First-principles data

crystal, symmetry, system, functional, remark, highest zone-center phonon frequency [cm-1]
ordered Ga0.875Al0.125S, P3m1, under uniaxial strain of -0.5% in the [11-20] direction, rVV10, without LO-TO splitting, 437
L12 TiCo3, Pm-3m, -, PET-OMat-S (machine-learned potential), without LO-TO splitting, 289
AlInO3, P21/m, -, MACE-MPA-0 (machine-learned potential), without LO-TO splitting, 746
CaIrGe2, R-3m, -, HSE06 hybrid DFT, without LO-TO splitting, 221
SnSrLi2Te2Se2, Fmm2, -, GGA-PBEsol, without LO-TO splitting, 322
KNaS, F-43m, -, PET-OMAD-S (machine-learned potential), without LO-TO splitting, 192
Pd7V, I4/mmm, under uniaxial strain of +1% in the [110] direction, GFN1-xTB (tight binding), without LO-TO splitting, 203
Mg2PtPd, P4/mmm, -, GGA-PBEsol, without LO-TO splitting, 320